Relaxed structures from a DFT study of Ge on Si's site at the C core of the Frank partial of vacancy type in SiC (P63mc)

They can include metastable forms and reference structures, such as a clean host or a free molecule. Learned potentials proposed many of the starting structures, and made any amorphous part.

The defect in the dipole's cell (C360GeSi359), relaxed in r2SCAN:
720
Lattice="15.9459 -19.0004 0.0069 16.0182 19.0004 0.1043 0 0 12.3107" pbc="T T T"
C 15.935 -9.074 0.031
Si 19.472 -8.433 0.049
C 21.251 -8.994 0.052
C 14.196 -6.488 0.051
C 19.48 -6.546 0.073
Si 15.982 -5.93 0.069
Si 21.235 -5.865 0.075
C 16.031 -4.059 0.106
C 21.253 -3.999 0.095
C 10.71 -3.71 0.069
Si 17.795 -3.437 0.111
Si 12.55 -3.339 0.105
C 8.987 2.955 0.111
Si 21.25 3.99 0.148
C 10.694 5.619 0.115
Si 7.117 5.755 0.065
C 16.012 5.93 0.124
C 21.277 5.851 0.107
Si 12.462 6.381 0.119
Si 17.771 6.571 0.116
C 7.126 7.66 0.064
C 12.47 8.258 0.097
C 17.769 8.463 0.091
Si 10.66 8.684 0.086
Si 15.992 9.078 0.091
C 10.663 10.565 0.065
C 17.874 -1.564 0.152
C 12.691 -1.515 0.189
Si 10.98 -0.872 0.241
Si 16.134 -0.935 0.163
Si 21.359 -0.914 0.152
C 16.128 0.93 0.194
Si 14.392 1.55 0.208
Si 19.541 1.551 0.224
C 14.296 3.41 0.163
C 19.494 3.422 0.157
Si 10.744 3.766 0.152
Si 16.034 4.056 0.154
C 11.085 0.909 0.293
C 21.277 0.916 0.306
Ge 9.183 1.05 0.419
Si 6.35 0.22 1.225
C 4.49 -0.361 1.345
C 25.258 0.461 1.345
C 7.996 -3.323 1.406
C 2.625 -2.903 1.443
Si 4.453 -2.311 1.417
Si 0.787 0.324 1.424
C 16.782 -16.753 1.468
C 18.618 -14.2 1.519
C 13.233 -14.037 1.5
Si 15.032 -13.488 1.512
Si 20.407 -13.517 1.547
C 15.042 -11.57 1.542
C 9.731 -11.098 1.518
Si 13.286 -10.822 1.536
C 7.945 -8.387 1.501
Si 11.514 -8.148 1.539
C 6.163 -5.677 1.476
Si 7.969 -5.228 1.462
Si 24.228 -1.103 1.539
C 30.891 -0.306 1.536
Si 27.185 0.532 1.478
C 6.353 2.287 1.478
Si 2.665 2.877 1.468
C 20.402 -11.587 1.574
Si 18.608 -10.996 1.561
C 18.598 -9.096 1.581
C 13.266 -8.93 1.555
C 23.924 -8.745 1.601
Si 16.829 -8.457 1.577
Si 22.117 -8.304 1.596
C 16.844 -6.567 1.605
C 22.117 -6.436 1.611
C 11.52 -6.266 1.558
Si 18.61 -5.936 1.615
Si 13.34 -5.833 1.593
Si 23.865 -5.71 1.601
C 18.646 -4.063 1.644
C 13.399 -3.984 1.64
C 23.844 -3.89 1.598
Si 20.396 -3.404 1.643
Si 9.817 -3.02 1.614
Si 25.497 -2.976 1.592
C 29.109 -2.933 1.566
C 27.365 2.521 1.562
Si 29.187 3.027 1.574
Si 8.035 3.335 1.635
Si 23.878 3.801 1.577
C 8.025 5.238 1.623
C 23.933 5.647 1.588
Si 25.754 6.004 1.601
Si 9.778 6.105 1.647
Si 20.415 6.508 1.644
C 9.797 7.987 1.629
Si 7.981 8.378 1.606
C 15.124 8.423 1.635
C 20.418 8.391 1.622
Si 23.994 8.723 1.608
Si 13.33 8.943 1.631
Si 18.655 9.077 1.625
C 13.319 10.842 1.608
C 18.641 10.975 1.606
Si 11.511 11.3 1.602
Si 22.201 11.414 1.602
Si 16.857 11.633 1.604
C 11.495 13.215 1.589
C 16.839 13.555 1.582
Si 13.216 14.088 1.58
Si 18.636 14.172 1.576
Si 14.97 16.755 1.553
Si 15.183 -3.418 1.651
C 15.279 -1.554 1.699
C 20.492 -1.544 1.685
Si 13.551 -0.915 1.725
Si 18.732 -0.937 1.695
Si 16.961 1.562 1.733
C 11.681 3.324 1.704
C 16.897 3.438 1.697
C 22.093 3.36 1.691
Si 13.413 3.991 1.697
Si 18.643 4.055 1.692
C 13.374 5.843 1.663
C 18.642 5.931 1.659
Si 15.127 6.537 1.659
C 9.945 -1.192 1.817
C 13.577 0.927 1.761
C 18.698 0.928 1.753
Si 11.838 1.508 1.808
Si 22.168 1.514 1.883
C 8.752 -0.119 2.109
C 7.273 -0.579 2.619
Si 24.478 1.276 2.831
Si 7.172 -2.523 2.901
Si 3.564 0.304 2.917
C 14.04 -16.691 3.004
Si 15.873 -16.098 3.012
C 15.913 -14.173 3.046
Si 12.382 -13.297 3.044
Si 8.846 -7.85 3.04
C 8.832 -5.951 3.019
Si 5.309 -4.952 3.007
C 5.339 -3.011 2.967
C 1.716 -0.325 2.953
C 28.058 -0.269 3.039
C 3.587 2.236 2.998
Si 5.406 2.908 3.026
Si 17.713 -13.556 3.061
C 17.717 -11.637 3.093
C 12.384 -11.384 3.07
Si 15.942 -10.969 3.087
Si 21.263 -10.882 3.122
Si 10.637 -10.569 3.06
C 15.935 -9.074 3.109
C 21.251 -8.994 3.129
C 10.6 -8.678 3.071
Si 14.178 -8.366 3.102
Si 19.472 -8.433 3.127
Si 24.798 -8.039 3.141
C 14.196 -6.489 3.129
C 24.8 -6.168 3.139
Si 15.982 -5.93 3.147
Si 10.662 -5.575 3.097
Si 26.521 -5.267 3.134
C 10.71 -3.713 3.149
Si 22.991 -3.316 3.136
C 26.493 -3.337 3.128
Si 28.157 -2.333 3.1
C 23.156 -1.42 3.111
Si 29.959 0.356 3.072
C 24.699 3.094 3.094
Si 26.544 3.326 3.111
C 5.383 4.873 3.079
C 26.602 5.248 3.135
Si 7.115 5.756 3.147
Si 23.075 6.33 3.139
C 7.125 7.661 3.144
C 23.077 8.204 3.146
C 10.663 10.565 3.143
C 21.303 10.846 3.144
C 15.974 10.981 3.147
Si 14.174 11.553 3.142
Si 19.537 11.585 3.141
C 14.146 13.494 3.122
C 19.525 13.504 3.119
Si 15.927 14.188 3.118
C 15.901 16.117 3.095
Si 17.725 16.75 3.084
C 19.48 -6.546 3.15
Si 21.235 -5.865 3.153
C 16.031 -4.059 3.184
C 21.253 -3.999 3.173
Si 17.795 -3.437 3.189
Si 12.549 -3.337 3.183
C 17.874 -1.565 3.229
Si 16.134 -0.935 3.24
Si 21.359 -0.914 3.23
C 8.989 2.864 3.193
C 14.296 3.41 3.241
C 19.494 3.422 3.235
Si 10.736 3.747 3.23
Si 21.25 3.99 3.225
Si 16.034 4.057 3.232
C 10.689 5.606 3.193
C 16.012 5.93 3.202
C 21.277 5.851 3.185
Si 12.459 6.376 3.197
Si 17.771 6.571 3.194
C 12.468 8.254 3.174
C 17.769 8.463 3.169
Si 10.66 8.684 3.165
Si 21.321 8.956 3.156
Si 15.992 9.078 3.169
C 12.692 -1.512 3.266
Si 10.981 -0.871 3.318
C 16.13 0.93 3.274
Si 14.395 1.55 3.288
Si 19.541 1.551 3.302
C 11.044 0.918 3.37
C 21.277 0.916 3.383
Si 9.224 1.022 3.49
Si 6.351 0.223 4.302
C 4.489 -0.36 4.422
C 25.258 0.461 4.423
C 16.782 -16.753 4.545
Si 7.969 -5.226 4.54
C 7.997 -3.32 4.485
C 2.625 -2.903 4.521
Si 4.453 -2.309 4.495
Si 0.787 0.324 4.501
Si 2.664 2.877 4.545
C 18.617 -14.201 4.597
C 13.233 -14.037 4.577
Si 15.031 -13.488 4.59
Si 20.406 -13.518 4.625
C 15.042 -11.57 4.62
C 9.731 -11.098 4.596
Si 18.607 -10.996 4.639
Si 13.286 -10.822 4.614
C 13.266 -8.931 4.633
C 7.945 -8.387 4.579
Si 11.514 -8.148 4.617
C 11.52 -6.267 4.636
C 6.164 -5.676 4.554
C 29.109 -2.933 4.643
Si 24.228 -1.103 4.617
C 30.891 -0.306 4.613
Si 27.185 0.532 4.556
C 6.349 2.284 4.556
C 27.365 2.521 4.639
Si 14.97 16.755 4.631
C 20.401 -11.588 4.651
C 18.598 -9.096 4.659
C 23.925 -8.745 4.679
Si 16.829 -8.457 4.655
Si 22.118 -8.304 4.674
C 16.844 -6.567 4.683
C 22.117 -6.436 4.688
Si 18.61 -5.936 4.693
Si 13.34 -5.832 4.67
Si 23.865 -5.71 4.678
C 18.647 -4.064 4.721
C 13.398 -3.983 4.718
C 23.844 -3.89 4.676
Si 15.183 -3.418 4.729
Si 20.397 -3.404 4.721
Si 9.816 -3.012 4.689
Si 25.497 -2.976 4.67
Si 29.187 3.027 4.652
Si 8.038 3.308 4.708
Si 23.878 3.801 4.655
C 8.029 5.22 4.695
C 23.933 5.647 4.666
C 13.373 5.841 4.741
C 18.642 5.931 4.736
Si 25.754 6.004 4.679
Si 9.777 6.098 4.724
Si 15.126 6.536 4.736
Si 20.415 6.508 4.721
C 9.797 7.983 4.706
Si 7.982 8.377 4.684
C 15.123 8.423 4.712
C 20.418 8.391 4.699
Si 23.994 8.724 4.686
Si 13.329 8.942 4.709
Si 18.655 9.077 4.703
C 13.319 10.842 4.685
C 18.641 10.975 4.684
Si 11.511 11.299 4.679
Si 22.202 11.414 4.68
Si 16.857 11.633 4.681
C 11.496 13.215 4.667
C 16.84 13.555 4.66
Si 13.216 14.088 4.658
Si 18.637 14.172 4.653
C 15.279 -1.554 4.777
C 20.492 -1.544 4.762
Si 13.551 -0.916 4.803
Si 18.733 -0.937 4.773
C 13.57 0.927 4.835
C 18.699 0.928 4.831
Si 16.962 1.562 4.812
C 11.681 3.321 4.782
C 16.897 3.439 4.774
C 22.093 3.36 4.769
Si 13.412 3.99 4.774
Si 18.643 4.055 4.77
C 9.949 -1.18 4.885
Si 11.83 1.507 4.885
Si 22.168 1.514 4.961
C 8.762 -0.069 5.132
C 7.279 -0.56 5.691
Si 24.479 1.276 5.909
C 5.344 -3.005 6.045
Si 7.179 -2.512 5.979
C 1.716 -0.325 6.03
Si 3.564 0.304 5.994
C 14.04 -16.691 6.081
Si 15.873 -16.098 6.09
C 15.913 -14.173 6.124
Si 17.713 -13.556 6.139
Si 12.382 -13.297 6.121
C 12.384 -11.383 6.148
Si 10.637 -10.569 6.138
C 10.6 -8.678 6.149
Si 8.847 -7.849 6.118
C 8.833 -5.95 6.097
Si 5.312 -4.949 6.085
C 28.058 -0.269 6.117
Si 29.959 0.356 6.149
C 3.586 2.236 6.076
Si 5.404 2.907 6.103
C 17.717 -11.637 6.171
Si 15.942 -10.969 6.165
Si 21.264 -10.884 6.199
C 15.935 -9.074 6.187
C 21.252 -8.996 6.207
Si 14.178 -8.366 6.179
Si 19.473 -8.434 6.204
Si 24.799 -8.039 6.218
C 14.196 -6.488 6.207
C 19.481 -6.546 6.228
C 24.8 -6.168 6.216
Si 15.982 -5.93 6.225
Si 21.235 -5.865 6.231
Si 10.661 -5.572 6.173
Si 26.521 -5.267 6.212
C 10.709 -3.708 6.224
Si 22.991 -3.316 6.214
C 26.493 -3.337 6.206
Si 28.157 -2.333 6.177
C 23.156 -1.42 6.188
C 24.699 3.094 6.172
Si 26.544 3.326 6.189
C 5.383 4.872 6.156
C 26.602 5.248 6.213
Si 7.118 5.748 6.221
Si 23.075 6.33 6.217
C 7.127 7.655 6.219
C 23.077 8.204 6.223
C 17.768 8.463 6.247
Si 10.66 8.682 6.242
Si 21.321 8.956 6.234
Si 15.992 9.078 6.246
C 10.663 10.564 6.22
C 21.303 10.846 6.221
C 15.974 10.981 6.224
Si 14.174 11.552 6.22
Si 19.538 11.586 6.219
C 14.146 13.494 6.2
C 19.527 13.506 6.197
Si 15.927 14.188 6.195
C 15.901 16.117 6.173
Si 17.725 16.75 6.161
C 16.031 -4.059 6.262
C 21.253 -3.999 6.251
Si 17.795 -3.437 6.267
Si 12.549 -3.336 6.26
C 17.874 -1.564 6.307
C 12.692 -1.511 6.343
Si 16.134 -0.935 6.318
Si 21.359 -0.914 6.307
C 8.99 2.865 6.273
C 14.295 3.41 6.318
C 19.494 3.422 6.313
Si 10.735 3.746 6.309
Si 21.25 3.99 6.303
Si 16.034 4.056 6.309
C 10.689 5.605 6.271
C 16.011 5.93 6.279
C 21.277 5.851 6.262
Si 12.459 6.375 6.274
Si 17.771 6.571 6.271
C 12.468 8.254 6.252
Si 10.981 -0.87 6.393
C 11.044 0.919 6.45
C 16.127 0.93 6.35
Si 14.391 1.55 6.364
Si 19.542 1.551 6.379
C 21.278 0.916 6.461
Si 9.224 1.025 6.556
Si 6.353 0.229 7.376
C 4.49 -0.358 7.499
C 25.258 0.461 7.501
C 16.782 -16.753 7.623
C 6.164 -5.675 7.632
Si 7.97 -5.225 7.617
C 7.998 -3.318 7.561
C 2.626 -2.902 7.598
Si 4.455 -2.307 7.573
Si 0.787 0.324 7.579
Si 27.185 0.532 7.633
C 6.349 2.285 7.633
Si 2.664 2.877 7.623
C 18.617 -14.2 7.674
C 13.233 -14.037 7.655
Si 15.031 -13.488 7.668
Si 20.406 -13.518 7.702
C 15.042 -11.57 7.698
C 20.401 -11.588 7.729
C 9.731 -11.098 7.673
Si 18.607 -10.996 7.717
Si 13.286 -10.822 7.691
C 18.598 -9.096 7.737
C 13.266 -8.93 7.71
Si 16.83 -8.457 7.733
C 7.945 -8.387 7.656
Si 11.514 -8.147 7.694
C 11.52 -6.265 7.712
Si 13.34 -5.832 7.748
Si 25.497 -2.976 7.747
C 29.108 -2.933 7.721
Si 24.228 -1.103 7.695
C 30.891 -0.306 7.691
C 27.365 2.521 7.717
Si 29.187 3.027 7.729
Si 23.878 3.801 7.733
C 23.933 5.647 7.744
C 11.496 13.215 7.744
C 16.84 13.556 7.738
Si 13.216 14.088 7.736
Si 18.637 14.173 7.731
Si 14.97 16.755 7.709
C 23.925 -8.745 7.755
Si 22.118 -8.305 7.751
C 16.844 -6.567 7.76
C 22.117 -6.436 7.766
Si 18.61 -5.936 7.77
Si 23.865 -5.71 7.756
C 18.647 -4.064 7.799
C 13.398 -3.983 7.795
C 23.844 -3.89 7.753
Si 15.183 -3.418 7.806
Si 20.397 -3.404 7.798
Si 9.817 -3.012 7.766
C 20.492 -1.544 7.84
Si 8.038 3.309 7.785
C 22.094 3.36 7.846
Si 18.643 4.055 7.847
C 8.029 5.22 7.772
C 13.373 5.841 7.818
C 18.642 5.931 7.814
Si 25.754 6.004 7.756
Si 9.777 6.099 7.801
Si 15.126 6.536 7.814
Si 20.415 6.508 7.799
C 9.797 7.983 7.783
Si 7.982 8.377 7.759
C 15.123 8.423 7.79
C 20.418 8.391 7.777
Si 23.994 8.724 7.764
Si 13.329 8.942 7.786
Si 18.655 9.077 7.781
C 13.319 10.842 7.763
C 18.641 10.976 7.762
Si 11.511 11.299 7.757
Si 22.202 11.415 7.757
Si 16.858 11.633 7.759
C 15.278 -1.553 7.855
Si 13.551 -0.915 7.881
Si 18.732 -0.937 7.85
C 13.569 0.927 7.913
C 18.698 0.928 7.908
Si 16.961 1.562 7.888
C 11.681 3.321 7.86
C 16.898 3.439 7.852
Si 13.412 3.99 7.852
C 9.95 -1.18 7.961
Si 11.828 1.506 7.964
Si 22.168 1.514 8.039
C 8.763 -0.07 8.196
C 7.28 -0.561 8.761
Si 24.479 1.276 8.987
C 5.344 -3.004 9.123
Si 7.18 -2.512 9.055
C 1.716 -0.325 9.108
Si 3.564 0.305 9.071
C 14.04 -16.691 9.159
Si 15.873 -16.098 9.168
C 15.914 -14.172 9.202
Si 17.713 -13.556 9.217
Si 12.382 -13.297 9.199
C 17.717 -11.637 9.248
C 12.384 -11.383 9.226
Si 15.942 -10.969 9.242
Si 10.637 -10.569 9.216
C 10.6 -8.678 9.226
Si 8.847 -7.85 9.195
C 8.833 -5.951 9.174
Si 5.312 -4.948 9.163
C 28.058 -0.269 9.195
Si 29.959 0.356 9.227
C 3.587 2.237 9.154
Si 5.405 2.908 9.181
C 24.699 3.094 9.25
C 5.383 4.873 9.234
Si 17.726 16.75 9.239
Si 21.263 -10.882 9.276
C 15.935 -9.074 9.264
C 21.251 -8.994 9.285
Si 14.178 -8.366 9.257
Si 19.472 -8.433 9.282
Si 24.798 -8.039 9.296
C 14.196 -6.488 9.284
C 19.48 -6.546 9.306
C 24.8 -6.168 9.294
Si 15.982 -5.93 9.302
Si 21.235 -5.865 9.308
Si 10.661 -5.573 9.251
Si 26.521 -5.267 9.29
C 16.031 -4.059 9.339
C 21.253 -3.999 9.328
C 10.71 -3.709 9.301
Si 17.795 -3.437 9.344
Si 12.549 -3.337 9.338
Si 22.991 -3.316 9.292
C 26.493 -3.337 9.283
Si 28.157 -2.333 9.255
C 23.155 -1.42 9.266
Si 26.544 3.326 9.266
C 26.602 5.248 9.291
C 10.689 5.606 9.348
Si 7.115 5.755 9.294
C 21.277 5.851 9.34
Si 23.075 6.33 9.295
Si 17.771 6.571 9.349
C 7.125 7.66 9.294
C 23.077 8.204 9.301
C 12.468 8.254 9.33
C 17.769 8.463 9.324
Si 10.66 8.684 9.319
Si 21.321 8.956 9.311
Si 15.992 9.078 9.324
C 10.663 10.565 9.298
C 21.303 10.846 9.299
C 15.974 10.982 9.302
Si 14.174 11.553 9.297
Si 19.538 11.586 9.296
C 14.146 13.494 9.277
C 19.527 13.506 9.274
Si 15.928 14.188 9.273
C 15.901 16.117 9.25
C 17.874 -1.564 9.385
C 12.692 -1.511 9.421
Si 16.134 -0.935 9.396
Si 21.359 -0.914 9.385
C 16.129 0.93 9.427
Si 14.394 1.55 9.44
C 8.989 2.865 9.351
C 14.296 3.41 9.395
C 19.494 3.422 9.39
Si 10.735 3.747 9.387
Si 21.25 3.99 9.381
Si 16.034 4.057 9.387
C 16.012 5.93 9.357
Si 12.459 6.376 9.352
Si 10.981 -0.871 9.471
C 11.04 0.918 9.529
C 21.277 0.916 9.539
Si 19.541 1.551 9.457
Si 9.217 1.02 9.626
Si 6.352 0.224 10.451
C 7.999 -3.323 10.637
C 4.488 -0.358 10.577
C 25.258 0.461 10.578
C 16.782 -16.753 10.701
C 13.233 -14.037 10.733
Si 15.032 -13.488 10.745
C 7.945 -8.387 10.734
C 6.164 -5.676 10.709
Si 7.97 -5.227 10.694
C 2.626 -2.902 10.676
Si 4.455 -2.308 10.65
Si 0.788 0.324 10.657
Si 27.185 0.532 10.711
C 6.352 2.288 10.712
Si 2.665 2.877 10.701
C 18.618 -14.2 10.752
Si 20.407 -13.517 10.78
C 15.042 -11.57 10.775
C 20.401 -11.587 10.806
C 9.731 -11.098 10.751
Si 18.608 -10.996 10.794
Si 13.286 -10.822 10.769
C 18.598 -9.096 10.814
C 13.266 -8.93 10.788
C 23.924 -8.745 10.833
Si 16.829 -8.457 10.81
Si 22.117 -8.304 10.829
Si 11.514 -8.147 10.772
C 16.844 -6.567 10.838
C 22.117 -6.436 10.844
C 11.52 -6.266 10.79
Si 18.61 -5.936 10.848
Si 13.34 -5.833 10.825
Si 23.865 -5.71 10.834
C 23.844 -3.89 10.831
Si 9.818 -3.015 10.844
Si 25.497 -2.976 10.825
C 29.109 -2.933 10.799
Si 24.228 -1.103 10.772
C 30.891 -0.306 10.769
C 27.365 2.521 10.795
Si 29.187 3.027 10.807
Si 23.878 3.801 10.81
C 8.026 5.235 10.844
C 23.933 5.647 10.821
Si 25.754 6.004 10.834
Si 7.981 8.378 10.837
Si 23.994 8.724 10.841
C 13.319 10.842 10.84
C 18.641 10.975 10.839
Si 11.51 11.3 10.834
Si 22.202 11.414 10.835
Si 16.857 11.633 10.836
C 11.495 13.215 10.822
C 16.84 13.555 10.815
Si 13.216 14.088 10.813
Si 18.637 14.173 10.809
Si 14.97 16.755 10.786
C 18.646 -4.063 10.877
C 13.399 -3.984 10.872
Si 15.183 -3.418 10.884
Si 20.396 -3.404 10.876
C 15.278 -1.554 10.932
C 20.491 -1.544 10.918
Si 18.732 -0.937 10.928
Si 8.035 3.33 10.854
C 11.683 3.324 10.937
C 16.897 3.439 10.929
C 22.093 3.36 10.924
Si 13.413 3.991 10.929
Si 18.643 4.055 10.925
C 13.374 5.843 10.896
C 18.642 5.931 10.892
Si 9.778 6.104 10.877
Si 15.127 6.537 10.891
Si 20.415 6.508 10.877
C 9.797 7.986 10.86
C 15.124 8.423 10.867
C 20.418 8.391 10.855
Si 13.33 8.943 10.864
Si 18.655 9.077 10.858
C 9.947 -1.183 11.038
Si 13.55 -0.916 10.959
C 13.575 0.927 10.987
C 18.698 0.928 10.986
Si 11.836 1.508 11.038
Si 16.961 1.562 10.966
Si 22.168 1.514 11.116
C 8.746 -0.1 11.241
C 7.276 -0.583 11.829
Si 7.176 -2.521 12.129
Si 3.565 0.305 12.149
Si 24.478 1.276 12.064
C 14.04 -16.691 12.237
Si 15.873 -16.098 12.245
Si 5.31 -4.951 12.24
C 5.341 -3.009 12.2
C 1.717 -0.325 12.186
C 3.587 2.237 12.232
C 15.914 -14.172 12.279
Si 17.713 -13.556 12.294
Si 12.382 -13.297 12.276
C 17.717 -11.637 12.326
C 12.384 -11.383 12.303
Si 15.943 -10.969 12.32
Si 10.637 -10.569 12.293
C 10.6 -8.678 12.304
Si 14.178 -8.366 12.334
Si 8.847 -7.85 12.273
C 8.832 -5.952 12.252
Si 10.661 -5.574 12.329
Si 28.157 -2.333 12.333
C 23.155 -1.42 12.344
C 28.058 -0.269 12.272
Si 29.959 0.356 12.305
Si 5.407 2.908 12.259
C 24.699 3.094 12.328
Si 26.544 3.326 12.344
C 5.385 4.873 12.312
C 15.901 16.117 12.328
Si 17.726 16.75 12.316
Si 21.264 -10.882 12.354
Si 24.798 -8.039 12.373
C 24.799 -6.168 12.372
Si 26.521 -5.267 12.367
Si 22.991 -3.316 12.369
C 26.493 -3.337 12.361
C 26.602 5.248 12.368
Si 23.075 6.33 12.372
C 23.077 8.204 12.379
Si 21.321 8.956 12.389
C 21.303 10.846 12.376
C 15.974 10.982 12.38
Si 14.174 11.553 12.375
Si 19.537 11.585 12.374
C 14.146 13.494 12.355
C 19.526 13.505 12.352
Si 15.927 14.188 12.35
